ferroelectric Pca2_1 Hf0.5Zr0.5O2(001) film sandwiched between Mo(110) electrodes under short-circuit conditions, 8 cation planes thick, ordered alloy, bcc Mo strained to fit the film, abrupt single-domain model, polarization counted from cubic fluorite, with Nb in place of the metal of the electrode's first plane at its top interface, polarized toward the top interface, at the interface that the polarization points away from
functional: r2SCAN+rVV10
remark: not checked against measurements
areal density of contacts from the film's O to the electrode's Mo: 18.9 per nm²
shortest length of contacts from the film's O to the electrode's Mo: 2.07 Å
mean length of contacts from the film's O to the electrode's Mo: 2.19 Å
areal density of contacts from the film's Hf to the electrode's Mo: 12.6 per nm²
shortest length of contacts from the film's Hf to the electrode's Mo: 2.94 Å
mean length of contacts from the film's Hf to the electrode's Mo: 3.40 Å